First-principles data

HSE06 on r2SCAN geometries gives a Ga atom (bonded to 4 O; 3.12 Å from the defect) at an O vacancy (charge 0; the missing O was bonded to 1 In and 2 Zn; nearest metals In at 2.0 Å, Zn at 2.2 Å, Zn at 2.6 Å, Ga at 3.1 Å and Ga at 3.3 Å) in low-density amorphous InGaZnO4 (4.75 g/cm³) (remark: such values missed their lab check; a learned potential made the glass; includes a lasting rearrangement of the glass) a NQCC C_Q for Ga-71 of 21.1 MHz.